DFT results

PBEsol+DMFT predicts that Ti2In5 intermetallic (space group #127) has a largest lasting moment of a d shell in the paramagnet of 0.419 μB and a largest instantaneous moment of a d shell of 1.705 μB.
PBEsol+DMFT predicts that NiAlS2 (space group I-42d) has a largest lasting moment of a d shell in the paramagnet of 0.905 μB and a largest instantaneous moment of a d shell of 1.038 μB.
PBEsol+DMFT gives NbTi3O8 (niobium titanium oxide) (space group #25) a largest lasting moment of a d shell in the paramagnet of 0.100 μB and a largest instantaneous moment of a d shell of 1.361 μB.
PBEsol+DMFT predicts that a neutral interstitial Li atom (Li_i) in Mg2CoWO6 (magnesium cobalt tungsten oxide) (space group #146) (40-atom cell) has a largest lasting moment of a d shell in the paramagnet of 2.852 μB and a largest instantaneous moment of a d shell of 2.882 μB.
PBEsol+DMFT predicts that Cd incorporated on the Si sublattice (Cd_Si) in C40 titanium disilicide (16.7% Cd) has a largest lasting moment of a d shell in the paramagnet of 0.159 μB and a largest instantaneous moment of a d shell of 1.671 μB.
PBEsol+DMFT predicts that HfMoFe4 intermetallic (space group #216) has a largest lasting moment of a d shell in the paramagnet of 1.001 μB and a largest instantaneous moment of a d shell of 2.068 μB.
PBEsol+DMFT gives a film, in (110) orientation, of NiAlP (nickel aluminum phosphide) (about 12 Å thick (on the ordered crystal's own axes), with In for the outermost Al) a largest lasting moment of a d shell in the paramagnet of 0.087 μB, a largest instantaneous moment of a d shell of 0.975 μB and a mass enhancement of the quasiparticles of 1.131.
PBEsol+DMFT predicts that BiMnSe3 (bismuth manganese selenide) (space group #11) has a largest lasting moment of a d shell in the paramagnet of 3.345 μB and a largest instantaneous moment of a d shell of 3.563 μB.
PBEsol+DMFT predicts that Sb substituting for Se (3-fold site) in Ti4MnSe8 (space group R-3m) (1 in 16) has a largest lasting moment of a d shell in the paramagnet of 4.260 μB and a largest instantaneous moment of a d shell of 4.325 μB.
PBEsol+DMFT gives the (001) surface of Fe3Ni2 intermetallic (space group #53) (11.3 Å film) a largest lasting moment of a d shell in the paramagnet of 2.443 μB and a largest instantaneous moment of a d shell of 2.702 μB.
PBEsol+DMFT predicts that Y6FeSn2 intermetallic (space group #189) has a largest lasting moment of a d shell in the paramagnet of 0.329 μB, a largest instantaneous moment of a d shell of 1.929 μB and a mass enhancement of the quasiparticles of 1.075.
PBEsol+DMFT predicts that Co4PtNiAl2 intermetallic (space group #12) has a largest lasting moment of a d shell in the paramagnet of 0.690 μB and a largest instantaneous moment of a d shell of 1.536 μB.
PBEsol+DMFT gives FePt2 intermetallic (space group #141) a largest lasting moment of a d shell in the paramagnet of 2.827 μB and a largest instantaneous moment of a d shell of 2.988 μB.
PBEsol+DMFT gives CoPt7Ge4 (cobalt platinum germanide) (space group #6) a largest lasting moment of a d shell in the paramagnet of 0.319 μB, a largest instantaneous moment of a d shell of 1.444 μB and a mass enhancement of the quasiparticles of 1.254.
PBEsol+DMFT gives the (001) surface of Ni4CuSe8 (nickel copper selenide) (space group #216) (4.9 Å film) a largest lasting moment of a d shell in the paramagnet of 0.072 μB, a largest instantaneous moment of a d shell of 1.089 μB and a mass enhancement of the quasiparticles of 1.165.
PBEsol+DMFT gives Co incorporated on the Fe sublattice (Co_Fe) in FeIr2Pt intermetallic (space group #119) (1 in 8) a largest lasting moment of a d shell in the paramagnet of 2.177 μB and a largest instantaneous moment of a d shell of 2.586 μB.
PBEsol+DMFT predicts that Zr4GaCo intermetallic (space group #97) has a largest lasting moment of a d shell in the paramagnet of 0.178 μB, a largest instantaneous moment of a d shell of 1.460 μB and a mass enhancement of the quasiparticles of 1.080.
PBEsol+DMFT predicts that CoNiAl6 intermetallic (space group #160) has a largest lasting moment of a d shell in the paramagnet of 0.661 μB and a largest instantaneous moment of a d shell of 1.523 μB.
PBEsol+DMFT predicts that Ti5Co (space group P63/mmc) has a largest lasting moment of a d shell in the paramagnet of 0.178 μB, a largest instantaneous moment of a d shell of 1.677 μB and a mass enhancement of the quasiparticles of 1.211.
PBEsol+DMFT gives neutral antisite Mn on the Cu sublattice (Mn_Cu) in SrCuMnSe3 (strontium copper manganese selenide) (space group #11) (24-atom cell) a largest lasting moment of a d shell in the paramagnet of 4.307 μB and a largest instantaneous moment of a d shell of 4.374 μB.
PBEsol+DMFT gives the (110) surface of LiZrRhSn intermetallic (space group #216) (9.0 Å film) a largest lasting moment of a d shell in the paramagnet of 0.031 μB and a largest instantaneous moment of a d shell of 1.197 μB.
PBEsol+DMFT predicts that the (100) surface of Co3Pt3Ni2 (space group Immm) (5.4 Å film) has a largest lasting moment of a d shell in the paramagnet of 1.881 μB and a largest instantaneous moment of a d shell of 1.994 μB.
PBEsol+DMFT gives the (110) surface of CrTiZrN3 (space group I4mm) (8.7 Å film) a largest lasting moment of a d shell in the paramagnet of 3.768 μB and a largest instantaneous moment of a d shell of 3.894 μB.
PBEsol+DMFT gives CrCo3Te4Br4 (space group #1) a largest lasting moment of a d shell in the paramagnet of 3.527 μB and a largest instantaneous moment of a d shell of 3.715 μB.